{"compound": "free-standing (100) slab of antipolar orthorhombic (Pbca) HfO2 with 6 cation layers", "system": "indices based on a 10.0 × 5.2 × 5.0 Å unit cell, +3% in-plane biaxial strain, no adsorbates", "method": "r2SCAN+rVV10", "remark": "not checked against measurements", "total energy of the uncleaved crystal at matching strain relative to that of undeformed monoclinic bulk (space group P21/c) [meV per cation]": 105.0}
{"compound": "a free-standing (112) film of 8 cation layers cut from tetragonal (P42/nmc) ZrO2", "system": "indexed on a 3.6 × 3.6 × 5.2 Å cell, at +3% biaxial strain, bare", "method": "one-shot HSE06 on r2SCAN+rVV10 orbitals and geometries", "remark": "not checked against measurements", "total energy of the uncleaved crystal at matching strain relative to that of undeformed monoclinic bulk (space group P21/c) [meV per cation]": 144.6}